Cs4Pd2TeSe3 [Pm] was studied in MACE-MPA-0 (machine-learned potential) (remark: doubtful: the cell and its end members may not have kept one structure), where its alloy formation enthalpy from the Pbam parent compounds Cs2PdTe2 and Cs2PdSe2 equals 5.574 meV per atom.